Computed values

Task: estimate the HSE result for SnSi4O9 [#5].
Answer: Sn-site bond length averaged over the 7 nearest neighbours 2.593 Å